According to PET-OMAD-S (machine-learned potential), monoclinic TaSb2 (space group C2/m) has a mean atomic volume of 22 Å3/atom.
At the SevenNet-l3i5 (machine-learned potential) level, orthorhombic BaSrTi2O6 (space group Pmma) ((2,2) superlattice) shows a mean atomic volume of 13 Å3/atom.
At the DFT (PBE) level, tetragonal Si6GeCSn4 (space group P-4m2) ((1,1) superlattice) shows a N(E) within ~0.4 eV of EF of 0.212 states/eV per atom.
At the DFT (PBE) level, a nanosheet of VTe2 (double layer, 180° relative rotation, Te facing a hollow of the other layer) shows a vacuum work function of 4.9 eV.
At the r²SCAN+rVV10 level, orthorhombic BeBr2 (space group Ibam) shows a GH of 7.70 GPa, an isotropic Young's modulus in the Voigt–Reuss–Hill (VRH) scheme of 19.04 GPa and a Hill-averaged Poisson ratio of 0.237.
According to HSE06@PBE, orthorhombic In2AlGaAs2P2 (space group Pmm2) ((1,1) superlattice) has a calculated VBM–CBM gap of 1.5 eV.
At the optB88-vdW level, a nanosheet of GaS (2L, parallel, top-layer S over bottom-layer Ga) shows an ionization potential (IP) of 6.0 eV.
At the DFT-LDA level, a nanosheet of WTe2 shows a calculated smallest direct gap of 1.116 eV.
According to DFT-LDA, Co2Pt2CuNi (space group Pmm2) (1 + 1 superlattice) (remark: doubtful: the average over energy may be far from the value at the Fermi level itself, and can even change the other way) has a N(E) within ~0.4 eV of EF of 1.056 states/eV per atom.
According to SCAN, orthorhombic FeNiB2 (space group Amm2) has a N(E) within ~0.4 eV of EF of 0.286 states/eV per atom, a spin polarization ratio near the Fermi energy of 14.52 % and a maximum site-projected spin moment of 1.428 μB.
According to rev-vdW-DF2, a nanosheet of PbBr2 (bilayer, 0° twist, Br over deeper-lying Br) has a calculated smallest direct gap of 2.714 eV.
According to DFT (PBE), monoclinic Co2NiCu (space group P2/m) has a N(E) within ~0.4 eV of EF of 1.160 states/eV per atom, a spin polarization ratio near the Fermi energy of -66.17 % and a maximum site-projected spin moment of 1.666 μB.
According to DFT-LDA, a nanosheet of InS (2L, θ = 180°, S atop In) has an ionization potential (IP) of 6.3 eV.
According to DFT-LDA, a nanosheet of Bi2Te3 (bilayer, 180° twist, Te above subsurface Te) has an interlayer binding energy of the bilayer of 0.272 J/m².
According to SCAN, CoCuAs4 (space group P-1) has a N(E) within ~0.4 eV of EF of 0.249 states/eV per atom.
According to HSE03, trigonal ZrCrCN (space group P3m1) has a maximum site-projected spin moment of 2.308 μB.